Calculated properties

- RbNa2I3 in Immm: r2SCAN+rVV10 electron band mass 0.33 mₑ
- Sr2IrAl2 in R-3m: r²SCAN CIE 1976 lightness 76, a* value 1, b* coordinate in CIELAB colour space 13, C* (CIELAB color) 14
- FeThBr6 in C2/c: r2SCAN+U+rVV10 atomic volume 32.5 Å³ per atom
- Mg2Ag5Al5 in Pmmm: r²SCAN interband part of Im ε(ω) at a photon energy of 3 eV 13, interband part of Im ε(ω) at a photon energy of 5 eV 2.7
- Ba2Au5In3 in P-4m2: r²SCAN Ba 5p orbital occupancy per atom 6.0, EF-referenced center of mass of the occupied Ba 5p partial DOS -13.83 eV, Au 5d orbital occupancy per atom 9.8, EF-referenced center of mass of the occupied Au 5d partial DOS -4.29 eV, In 5s orbital occupancy per atom 1.2, EF-referenced center of mass of the occupied In 5s partial DOS -5.75 eV
- Ca4Pt2Au in R-3m: r²SCAN width of the energy range where the principal components of Re ε differ in sign 0.00 eV, absorptive part ε2 of the interband dielectric function averaged from 800 to 2500 nm 37
- Li2Mg2Si4O11 in P-1: r²SCAN computed minimum direct band gap 5.91 eV
- FeIn2TeSe3 in P1: r2SCAN+rVV10 Fe 3d orbital occupancy per atom 6.4, VBM-referenced center of mass of the occupied Fe 3d partial DOS -3.15 eV, In 5s orbital occupancy per atom 1.1, VBM-referenced center of mass of the occupied In 5s partial DOS -6.50 eV, In 5p orbital occupancy per atom 1.6, Te 5s orbital occupancy per atom 1.7
- GdPtGe in Pnma: r²SCAN mean Bader atomic volume of gadolinium 16.7 Å^3, mean Bader atomic volume of platinum 24.6 Å^3, mean Bader atomic volume of germanium 18.0 Å^3
- CaHf(PO4)2 in C2/m: HSE06 computed minimum direct band gap 6.22 eV, computed Eg (with SOC) 6.21 eV, computed smallest direct gap including spin–orbit coupling (SOC) 6.21 eV
- Sc6Ga2Al in Immm: r²SCAN shear modulus 50.4 GPa, Young's modulus E 123 GPa, ν 0.22, ρ 3.72 g/cm3, bulk modulus under hydrostatic loading 72.9 GPa, AU 0.17
- HoBiBr6 in C2: r2SCAN+rVV10 mdh* 4.7 mₑ, valence band effective density of states Nv at 300 K 2.6e+20 cm⁻³, splitting of the top two valence bands 0.19 eV
- Mg2Au2Bi in P4/mbm: r²SCAN formation energy -0.40 eV atom⁻¹
- SrCaCuGe2Si in Fmmm: r²SCAN atomic volume 22.3 Å³ per atom
- La4GeBiS2 in P2/m: r2SCAN+rVV10 electronic density of states N(EF) with SO coupling 0.32 per eV per atom
- VO2 in C2/c: r2SCAN+U elastic constant C44 95.7 GPa, elastic constant C55 59.4 GPa, elastic constant C66 61.4 GPa, elastic constant C15 -8.6 GPa, elastic constant C25 -22.6 GPa, elastic constant C35 12.6 GPa
- RbNi(CN)2Br in I4/mmm: r²SCAN ρ 3.19 g/cm3
- NaTiI4 in P2/m: r2SCAN+U+rVV10 shifted to the HSE06 gap long-wavelength refractive index 2.16, high-frequency dielectric constant 4.66, n at 589 nm 2.34, Δn(λ → ∞) 0.174, refractive-index anisotropy at 589 nm 0.287, direct-transition absorption onset at α = 1 × 10⁴ cm⁻¹ 2.58 eV
- BaSr2SiO in P4/mmm: r2SCAN+rVV10 real part of the dielectric constant at a wavelength of 633 nm 7.8, dielectric loss factor ε″ at 633 nm wavelength 9.4
- BaGeOF4 in Pbcm: r²SCAN Vzz(Ba) -5.84 ×10²¹ V/m², EFG asymmetry parameter η at the Ba site 0.64, magnitude of the Ba quadrupole coupling constant 33.3 MHz, maximum barium nuclear quadrupole resonance (NQR) frequency 17.8 MHz, Vzz(Ge) 5.31 ×10²¹ V/m², EFG asymmetry parameter η at the Ge site 0.60
- Pt2AgIn in P4/mmm: r²SCAN free-carrier plasma energy without interband screening 4.69 eV, smallest eigenvalue of the unscreened plasma frequency tensor 4.18 eV, lowest volume plasmon energy Ep 20.32 eV, plasmonic FOM (−Re ε/Im ε) at 633 nm 0.29, αs (opaque sample) 37 %, visible light transmittance of a 10 nm film 25 %
- SrAg8In4 in I4/mmm: r²SCAN real part of the dielectric constant at a wavelength of 633 nm -19, dielectric loss factor ε″ at 633 nm wavelength 14
- BaPtCuGa5 in Imm2: r²SCAN PDOS(EF) of barium 5d orbitals per eV per atom of Ba 0.33, PDOS(EF) of platinum 5d orbitals per eV per atom of Pt 0.25, PDOS(EF) of copper 3d orbitals per eV per atom of Cu 0.13, PDOS(EF) of gallium 4s orbitals per eV per atom of Ga 0.082, PDOS(EF) of gallium 4p orbitals per eV per atom of Ga 0.28
- Cs2AcPu2O7 in P1: r2SCAN shifted to the HSE06 gap computed E_onset − Eg 0.32 eV, direct-transition absorption onset at α = 10 × 10⁴ cm⁻¹ 3.28 eV, linear absorption coefficient (direct transitions, 589 nm) 0.00 per μm, ideal PCE at 0.5 μm absorber thickness (direct transitions only) 9.0 %
- hexagonal FeScO3: r2SCAN+U in-plane (ab) electron effective mass 4.5 mₑ
- Ba4PdP2 in I-42d: r2SCAN+rVV10 shear modulus 19.0 GPa, Young's modulus E 48.1 GPa, ν 0.26, ρ 5.21 g/cm3, bulk modulus under hydrostatic loading 34.1 GPa, AU 0.46
- CaIrSn in Pnma, 193Ir Mössbauer resonance: r²SCAN δIS (Ir, rel. to Ir metal) 0.54 mm/s
- KCdCrCl6 in P-31c: r2SCAN+U+rVV10 magnetic moment per atom 0.00 μB/atom
- La2O2(SeO3) in Pc: r²SCAN conduction-band effective mass 19° off the bc-plane normal 2.0 mₑ, electron effective mass at 19° from the c axis 3.6 mₑ
- YbCmO4 in R-3m: r²SCAN electronic density of states N(EF) with SO coupling 0.66 per eV per atom
- Na6InBr8 in Fm-3m: r2SCAN+rVV10 magnetic moment per atom 0.00 μB/atom
- Na2YPaSe4 in P2/m: r2SCAN+rVV10 magnitude of ms(Pa) with SOC 1.22 μ_B